Simulation summary

- oxygen vacancy near the Al2O3/In0.5Ga0.5As(110) interface, 0.8 Å into the amorphous Al2O3 from interface 2, the lower (110) face of In0.5Ga0.5As against Al2O3, at a site bonded to 2 Al + 1 Ga: HSE06 (remark: one site in one model) net spin moment, q = -1 1 μ_B, smallest Al-Ga spacing across the vacancy for defect charge -1 2.55 Å, Hirshfeld spin moment of the Al atom carrying the most spin, charge state -1 0.33 μ_B